DFT results

When CoCuLa₂O₆ (R3̄) is calculated with GGA-PBEsol, the total magnetic moment per atom is 0.20 μ_B/atom.